Calculated properties

formula, system, functional, remark, result
bare TiN(100), "TiCl4 adsorbed on a full inhibitor layer of acetylacetone (enol) (bound by Hacac → C5H7O2* + ½ H2; 3.4 per nm²), 1.78 nm² cell", transition-state theory on optB88-vdW//r2SCAN+rVV10, "not checked against measurements; the adsorbed precursor is ionized, so this holds only at about one per cell; with estimated vibrations", molecular desorption activation energy from the local Arrhenius slope at 250 °C 0.87 eV; common logarithm of k_des in s⁻¹ for the molecularly adsorbed species leaving intact at 150 °C 5.8; common logarithm of k_des in s⁻¹ for the molecularly adsorbed species leaving intact at 250 °C 7.8; common logarithm of k_des in s⁻¹ for the molecularly adsorbed species leaving intact at 350 °C 9.1
amorphous HfO2 with 6.7 OH per nm², "tricarbonyl(trimethylenemethane)ruthenium adsorbed on a full inhibitor layer of bis(dimethylamino)dimethylsilane (bound by SiMe2(NMe2)2 + H* → SiC4H12N* + C2H7N; 1.7 per nm²), less one molecule per cell,, 1.19 nm² cell", transition-state theory on ωB97M-V//r2SCAN+rVV10, not checked against measurements; one patch of a glass that a learned potential made; with estimated vibrations, molecular desorption activation energy from the local Arrhenius slope at 250 °C 0.95 eV; common logarithm of k_des in s⁻¹ for the molecularly adsorbed species leaving intact at 150 °C 5.8; common logarithm of k_des in s⁻¹ for the molecularly adsorbed species leaving intact at 250 °C 7.9; common logarithm of k_des in s⁻¹ for the molecularly adsorbed species leaving intact at 350 °C 9.4
amorphous Ta₂O₅ film surface with an areal OH density of 4.7/nm², "H2O adsorbed on a full inhibitor layer of trimethoxy(propyl)silane (bound by Si(nPr)(OMe)3 + H* → SiC5H13O2* + CH4O; 1.6 per nm²), surface cell area 1.27 nm²", transition-state theory on optB88-vdW//r2SCAN+rVV10, r2SCAN+rVV10 missed its lab check on layers' densities and losses; one patch of a glass that a learned potential made; the slab has a lower form, molecular desorption activation energy from the local Arrhenius slope at 250 °C 0.44 eV; common logarithm of k_des in s⁻¹ for the molecularly adsorbed species leaving intact at 150 °C 10.2; common logarithm of k_des in s⁻¹ for the molecularly adsorbed species leaving intact at 250 °C 11.3; common logarithm of k_des in s⁻¹ for the molecularly adsorbed species leaving intact at 350 °C 11.9; common logarithm of k_des in s⁻¹ for the molecularly adsorbed species leaving intact at 450 °C 12.4
clean W(110), "tetrakis(dimethylamido)hafnium adsorbed on a full inhibitor layer of trimethoxy(phenyl)silane (bound by SiPh(OMe)3 → SiC9H13O3* + ½ H2; 1.3 per nm²), surface cell area 1.48 nm²", transition-state theory on r2SCAN+rVV10, not checked against measurements; with estimated vibrations, molecular desorption activation energy from the local Arrhenius slope at 250 °C 0.98 eV; log10 of the desorption prefactor of the molecularly adsorbed species in s⁻¹ at 250 °C 19.1; common logarithm of k_des in s⁻¹ for the molecularly adsorbed species leaving intact at 150 °C 7.4; common logarithm of k_des in s⁻¹ for the molecularly adsorbed species leaving intact at 250 °C 9.7; common logarithm of k_des in s⁻¹ for the molecularly adsorbed species leaving intact at 350 °C 11.2
amorphous SiO2 with 4.1 OH per nm², "MoO2Cl2 adsorbed on a full inhibitor layer of methanesulfonic acid (bound by MeSO3H + OH* → CH3SO3* + H2O; 3.4 per nm²), less one molecule per cell,, 1.45 nm² cell", transition-state theory on optB88-vdW//r2SCAN+rVV10, not checked against measurements; one patch of a glass that a learned potential made; the slab has a lower form; with estimated vibrations, molecular desorption activation energy from the local Arrhenius slope at 400 °C 0.69 eV; common logarithm of k_des in s⁻¹ for the molecularly adsorbed species leaving intact at 250 °C 9.8; common logarithm of k_des in s⁻¹ for the molecularly adsorbed species leaving intact at 400 °C 11.3; common logarithm of k_des in s⁻¹ for the molecularly adsorbed species leaving intact at 550 °C 12.2
clean Ru(0001), "(ethylcyclopentadienyl)(pyrrolyl)ruthenium adsorbed on a full inhibitor layer of bis(dimethylamino)dimethylsilane (bound by SiMe2(NMe2)2 → SiC6H17N2* + ½ H2; 1.9 per nm²), surface cell area 1.57 nm²", transition-state theory on r2SCAN+rVV10, not checked against measurements; it binds more strongly between the inhibitors; rates may be too high at low temperature; with estimated vibrations, molecular desorption activation energy from the local Arrhenius slope at 250 °C 0.65 eV; log10 of the desorption prefactor of the molecularly adsorbed species in s⁻¹ at 250 °C 18.0; common logarithm of k_des in s⁻¹ for the molecularly adsorbed species leaving intact at 150 °C 10.2; common logarithm of k_des in s⁻¹ for the molecularly adsorbed species leaving intact at 250 °C 11.7; common logarithm of k_des in s⁻¹ for the molecularly adsorbed species leaving intact at 350 °C 12.7
amorphous Al₂O₃ film surface with an areal OH density of 7.2/nm², "MoO2Br2 adsorbed on a full inhibitor layer of bis(dimethylamino)dimethylsilane (bound by SiMe2(NMe2)2 + H* → SiC4H12N* + C2H7N; 1.8 per nm²), less one molecule per cell,, surface cell area 1.11 nm²", transition-state theory on rev-vdW-DF2//r2SCAN+rVV10, not checked against measurements; one patch of a glass that a learned potential made; the slab has a lower form; with estimated vibrations, molecular desorption activation energy from the local Arrhenius slope at 400 °C 1.19 eV; common logarithm of k_des in s⁻¹ for the molecularly adsorbed species leaving intact at 250 °C 7.0; common logarithm of k_des in s⁻¹ for the molecularly adsorbed species leaving intact at 400 °C 9.6; common logarithm of k_des in s⁻¹ for the molecularly adsorbed species leaving intact at 550 °C 11.2
clean (001) surface of C54-type TiSi₂, "H2 adsorbed, surface cell area 1.57 nm²", transition-state theory on rev-vdW-DF2//r2SCAN+rVV10, not checked against measurements; the slab has a lower form, molecular desorption activation energy from the local Arrhenius slope at 250 °C 0.29 eV; common logarithm of k_des in s⁻¹ for the molecularly adsorbed species leaving intact at 150 °C 11.2; common logarithm of k_des in s⁻¹ for the molecularly adsorbed species leaving intact at 250 °C 11.9; common logarithm of k_des in s⁻¹ for the molecularly adsorbed species leaving intact at 350 °C 12.3; common logarithm of k_des in s⁻¹ for the molecularly adsorbed species leaving intact at 450 °C 12.7
"Cu₂O(100) with bridging OH at an areal density of 5.6/nm², standing in for copper's native oxide", "HfCl4 adsorbed on a full inhibitor layer of aniline (bound by aniline + OH* → C6H6N* + H2O; 4.2 per nm²), less one molecule per cell,, surface cell area 1.43 nm²", transition-state theory on rev-vdW-DF2//r2SCAN+rVV10, not checked against measurements; with estimated vibrations, molecular desorption activation energy from the local Arrhenius slope at 250 °C 0.96 eV; common logarithm of k_des in s⁻¹ for the molecularly adsorbed species leaving intact at 150 °C 5.7; common logarithm of k_des in s⁻¹ for the molecularly adsorbed species leaving intact at 250 °C 7.9; common logarithm of k_des in s⁻¹ for the molecularly adsorbed species leaving intact at 350 °C 9.4
amorphous TiO₂ film surface with an areal OH density of 4.1/nm², "tricarbonyl(trimethylenemethane)ruthenium adsorbed on a full inhibitor layer of acetic acid (bound by AcOH + OH* → C2H3O2* + H2O; 4.1 per nm²), less one molecule per cell,, surface cell area 1.46 nm²", transition-state theory on HSE06-D3(BJ)//r2SCAN+rVV10, not checked against measurements; one patch of a glass that a learned potential made; with estimated vibrations, molecular desorption activation energy from the local Arrhenius slope at 250 °C 0.81 eV; common logarithm of k_des in s⁻¹ for the molecularly adsorbed species leaving intact at 150 °C 7.9; common logarithm of k_des in s⁻¹ for the molecularly adsorbed species leaving intact at 250 °C 9.8; common logarithm of k_des in s⁻¹ for the molecularly adsorbed species leaving intact at 350 °C 11.0
clean Cu(111), "RuO4 adsorbed on a full inhibitor layer of 1,2,4-triazole (bound by triazole → C2H2N3* + ½ H2; 5.4 per nm²), surface cell area 1.48 nm²", transition-state theory on optB88-vdW//r2SCAN+rVV10, not checked against measurements; it binds more strongly between the inhibitors; with estimated vibrations, molecular desorption activation energy from the local Arrhenius slope at 250 °C 0.43 eV; common logarithm of k_des in s⁻¹ for the molecularly adsorbed species leaving intact at 150 °C 10.3; common logarithm of k_des in s⁻¹ for the molecularly adsorbed species leaving intact at 250 °C 11.3; common logarithm of k_des in s⁻¹ for the molecularly adsorbed species leaving intact at 350 °C 11.9
clean Mo(110), "MoOCl4 adsorbed on a full inhibitor layer of trimethoxy(propyl)silane (bound by Si(nPr)(OMe)3 → SiC5H13O2* + CH2O* + ½ H2; 2.0 per nm²), surface cell area 1.54 nm²", transition-state theory on rev-vdW-DF2//r2SCAN+rVV10, not checked against measurements; with estimated vibrations, molecular desorption activation energy from the local Arrhenius slope at 400 °C 3.35 eV; common logarithm of k_des in s⁻¹ for the molecularly adsorbed species leaving intact at 250 °C -14.7; common logarithm of k_des in s⁻¹ for the molecularly adsorbed species leaving intact at 400 °C -7.5; common logarithm of k_des in s⁻¹ for the molecularly adsorbed species leaving intact at 550 °C -3.0
AlN(0001) with 3/4 ML NH₂ and 1/4 ML NH₃ on the top-layer Al atoms, "tetrakis(dimethylamido)molybdenum adsorbed, surface cell area 1.00 nm²", transition-state theory on r2SCAN+rVV10, not checked against measurements; the polar slab has an unscreened field, molecular desorption activation energy from the local Arrhenius slope at 250 °C 0.56 eV; log10 of the desorption prefactor of the molecularly adsorbed species in s⁻¹ at 250 °C 17.4; common logarithm of k_des in s⁻¹ for the molecularly adsorbed species leaving intact at 150 °C 10.7; common logarithm of k_des in s⁻¹ for the molecularly adsorbed species leaving intact at 250 °C 12.0; common logarithm of k_des in s⁻¹ for the molecularly adsorbed species leaving intact at 350 °C 12.8
"amorphous Si₃N₄ film surface with NH₂ and NH site densities of 4.3 and 4.3 nm⁻², respectively", "pivalic acid adsorbed, surface cell area 1.16 nm²", transition-state theory on rev-vdW-DF2//r2SCAN+rVV10, not checked against measurements; one patch of a glass that a learned potential made; the slab has a lower form, molecular desorption activation energy from the local Arrhenius slope at 250 °C 0.93 eV; common logarithm of k_des in s⁻¹ for the molecularly adsorbed species leaving intact at 150 °C 6.8; common logarithm of k_des in s⁻¹ for the molecularly adsorbed species leaving intact at 250 °C 8.9; common logarithm of k_des in s⁻¹ for the molecularly adsorbed species leaving intact at 350 °C 10.4; common logarithm of k_des in s⁻¹ for the molecularly adsorbed species leaving intact at 450 °C 11.4
clean Pt(111), "tetrakis(dimethylamido)hafnium adsorbed on a full inhibitor layer of (dimethylamino)trimethylsilane (bound by SiMe3(NMe2) → SiC5H14N* + ½ H2; 1.8 per nm²), less one molecule per cell,, surface cell area 1.67 nm²", transition-state theory on rev-vdW-DF2//r2SCAN+rVV10, not checked against measurements; with estimated vibrations, molecular desorption activation energy from the local Arrhenius slope at 250 °C 2.65 eV; common logarithm of k_des in s⁻¹ for the molecularly adsorbed species leaving intact at 150 °C -8.6; common logarithm of k_des in s⁻¹ for the molecularly adsorbed species leaving intact at 250 °C -2.6; common logarithm of k_des in s⁻¹ for the molecularly adsorbed species leaving intact at 350 °C 1.5
"hydroxylated monoclinic ZrO2(-111), with 4.5 bridging OH per nm²", "MoCl5 adsorbed on a full inhibitor layer of acetylacetone (enol) (bound by Hacac + OH* → C5H7O2* + H2O; 3.0 per nm²), less one molecule per cell,, 1.33 nm² cell", transition-state theory on optB88-vdW//r2SCAN+rVV10, not checked against measurements; the reference layer relaxed to a lower form; with estimated vibrations, molecular desorption activation energy from the local Arrhenius slope at 400 °C 0.78 eV; common logarithm of k_des in s⁻¹ for the molecularly adsorbed species leaving intact at 250 °C 9.0; common logarithm of k_des in s⁻¹ for the molecularly adsorbed species leaving intact at 400 °C 10.7; common logarithm of k_des in s⁻¹ for the molecularly adsorbed species leaving intact at 550 °C 11.8